Simulation summary

DFT-HSE06 gives the (101) facet of WV$_8$ [I4/mmm] (5.7 Å thin film) a DOS within ~0.2 eV of E$_F$ of 0.780 states/eV per atom. DD-RSH-CAM gives Te replacing P (site 2 of 2) in Ga$_3$PAs$_2$ [P3m1] (25% Te doping) a calculated max. energy gap near E$_F$ of 0.654 eV and a calculated gap between the highest occupied and lowest unoccupied levels of 0.000 eV. r²SCAN+D3(BJ) gives a neutral In-on-Sb antisite (site 1 of 5) in In6AlAs2Sb5 [Cm] (42-atom cell) (remark: doubtful: the moment doesn't fit the electron count, so bands are partly filled on this k-mesh) a calculated gap between the highest occupied and lowest unoccupied levels of 0.000 eV. DFT-r2SCAN predicts that Cd$_3$MgNa$_2$Cs$_2$Sb$_4$ [Cm] has a calculated density of 4.871 g/cm3, a ⟨d$_{NN}$⟩ of 3.074 Å, an a-axis lattice constant of 20.98 Å, a unit-cell parameter b of 4.858 Å, a c-axis lattice parameter of 8.452 Å and a conventional unit cell angle β of 113.3 degrees.